an extra Nb atom in amorphous Ru80P20, relaxed from the largest voids, mean over sites; r2SCAN meta-GGA (remark: this method missed its lab check; a learned potential made the glass; other atoms move most in some hops; single hops understate the barrier to diffusion); energy barrier of the most facile single hop: 1.50 eV
amorphous Ta39Al14N47 with one added Ga atom, relaxed from the largest voids, mean over sites; r2SCAN meta-GGA (remark: this method missed its lab check; a learned potential made the glass; other atoms move most in some hops; single hops understate the barrier to diffusion); energy barrier of the most facile single hop: 1.23 eV; E_sol at the saddle point of the easiest hop, referenced to bulk Ga: 3.03 eV